DFT results

- gold(I) iodide (AuI) (space group P4_2/ncm), free-standing 2D crystal, 3 monolayers: HSEsol ionization potential 5.52 eV
- zinc silicon phosphide (ZnSiP2) (space group P3m1), (11-20) surface plane, thickness t = 7.5 Å: GGA-PBE ionization potential 5.16 eV
- CaSrH4, film with its surfaces parallel to the (010) planes, approximately 14 Å thick, indexed in the ordered unit cell, with Br on the outermost H sites: GGA-PBEsol ionization potential 5.78 eV
- InP, (110) film, about 8 Å thick: LAK ionization potential 5.62 eV
- BiSbTe3 (space group P2/m), free-standing 2D crystal, 1L: DFT-LDA ionization potential 5.38 eV
- Sb2SSeTe, point defect V(Se)^{×} in a sheet, periodic cell with 35 atoms: GGA-PBE (remark: doubtful) ionization potential 5.06 eV
- Ga2SeS, free-standing 2D crystal: GGA-PBE (remark: doubtful) ionization potential 5.97 eV
- (110) HfGeTe4 surface (space group Cmc2_1), thickness t = 3.8 Å: GGA-PBE ionization potential 5.03 eV